Calculations on TiPdNiSn (No. 216) with HSE06 hybrid DFT yield a bulk modulus of 168 GPa.